DFT results

Compound  System  Method  Remark  Activation energy E$_{a}$ (reference: reactants adsorbed separately) [eV]
the reaction MoO2Cl2* + H* → MoO2Cl* + HCl* on Mo(111)  -  optB88-vdW//rev-vdW-DF2  the same calculation in rev-vdW-DF2 missed its lab check; probably too high; only an estimate, as no saddle converged; a reactant or product has no intact minimum  2.68
step in which adsorbed CH$_{3}$C(C)C(C)CH$_{2}$ and adsorbed O react to give adsorbed CH$_{2}$C(C)C(C)CH$_{2}$ and adsorbed OH on Ru(10-15)  -  rev-vdW-DF2  this method missed its lab check  1.40
the reaction SiH4* + F* → SiH3* + HF* on W(110)  -  rev-vdW-DF2  this method missed its lab check; probably too high; only an estimate, as no saddle converged  1.28
*MoNF$_{3}$ + *H → *MoNF$_{2}$ + *HF over Mo/N-terminated β-phase Mo$_{2}$N(001)  -  rev-vdW-DF2  this method missed its lab check  2.30
the reaction Si3H8* + Cl* → SiH3SiH2SiH2* + HCl* on Si-terminated C54-TiSi2(111) precovered with 10.3 Cl per nm²  1.36 nm² cell  optB88-vdW//rev-vdW-DF2  the same calculation in rev-vdW-DF2 missed its lab check on clean surfaces' barriers; the surface itself rearranges; the layer rearranges into a lower form than its reference; an adsorbed state may be short-lived; it may split as it lands; the layer has a lower arrangement that the search missed; the barrier may be too high, as the path starts above the reactants' lowest state; may include a further rebuilding of the surface  2.95
step in which adsorbed IrCl(CO)$_{3}$ and adsorbed B react to give adsorbed Ir(CO)$_{3}$ and adsorbed BCl on Ir(111)  -  rev-vdW-DF2  this method missed its lab check  0.56
Co(acac)2* + H* → Co(acac)* + Hacac* on Co(0001)  Hacac: acetylacetone (enol), acac: acetylacetonate  r²SCAN+rVV10//rev-vdW-DF2  the same calculation in rev-vdW-DF2 missed its lab check; its magnetic state may differ from rev-vdW-DF2's; only an estimate, as no saddle converged  1.54
MoCl$_{5}$* + Si* → MoCl$_{4}$* + SiCl* on Si-terminated tetragonal MoSi$_{2}$(112)  -  RPBE//rev-vdW-DF2  the surface itself rearranges; a lower path, on which other bonds change too, may exist; further bonds break past the saddle  0.73
step in which adsorbed CH$_{2}$CHCH$_{2}$ and adsorbed O react to give adsorbed CH$_{2}$CHCH and adsorbed OH on Rh(211)  -  r²SCAN+rVV10//rev-vdW-DF2  the same calculation in rev-vdW-DF2 missed its lab check; the slab's lower magnetic state isn't used  1.59
TiI4* + AlCl3* ⟶ AlCl3I* + TiI3* step at the Al-terminated γ-TiAl (110) slab  -  RPBE//rev-vdW-DF2  may include the slab's own magnetism; an adsorbed state has a lower form, perhaps behind a barrier; DFT didn't follow the whole path  0.37
reaction Ti(N(CH3)2)* + H* → Ti* + HN(CH3)2* on N/Ti-terminated TiN(100)  -  RPBE//rev-vdW-DF2  the saddle is only one stage's, and another may be higher; DFT didn't follow the whole path  0.91
RuCl4(a) + SiI3(a) → RuCl3(a) + SiClI3(a) step at the ruthenium/silicon-terminated (110) plane of RuSi with the CsCl crystal structure  -  optB88-vdW//rev-vdW-DF2  the same calculation in rev-vdW-DF2 missed its lab check; the path may rise further; only an estimate, as no saddle converged; further bonds break past the saddle  1.19